Computed values

DFT-PBEsol run on trigonal Pb2SnSe3 in P-3m1, (11-20) face, d_slab = 6.4 Å finished: workfunction = 4.11 eV
WC run on trigonal Cd2ZnSeTe2 in P3m1, (11-20) face, d_slab = 4.4 Å finished: E_vac − E_CBM = 3.17 eV
DFT-PBE run on rhombohedral ZrNb3C4 in R-3m, (11-20) face, d_slab = 6.4 Å finished: electronic density of states near the Fermi level (within about 0.2 eV) = 0.445 states/eV per atom
HSEsol run on trigonal Ga2AlAs3 in P3m1, neutral As vacancy defect (Vac_As) (next to 1 Al and 3 Ga), 24 atoms/cell (remark: doubtful) finished: total magnetic moment per cell = 0.000 Bohr magnetons, maximum site-projected spin moment = 0.000 Bohr magnetons
DFT-r2SCAN run on tetragonal NaAlSi in P4/nmm, neutral Na vacancy defect (Vac_Na), 24 atoms/cell finished: average outward breathing displacement of the defect's nearest neighbours = -0.051 Å, displacement d_max of the most displaced host atom = 0.129 Å
rev-vdW-DF2 run on orthorhombic FeCoSeTe in Pmm2, ultrathin sheet, 2-layer stack (remark: doubtful) finished: nearest-neighbor distance averaged over all atoms = 2.334 Å, vertical distance between the top and bottom atoms = 8.636 Å, mean interlayer spacing ⟨d⟩ = 5.673 Å
DFT-PBEsol run on fcc Pt, neutral N in an interstitial position (N_i), 27-atom cell, chemical potentials of the pure elements finished: defect formation energy = 2.37 eV
r2SCAN+rVV10 run on WMoSe2S2 in P3m1, neutral W vacancy (next to 6 S), 36-atom cell, from the pure elements finished: defect formation energy = 5.73 eV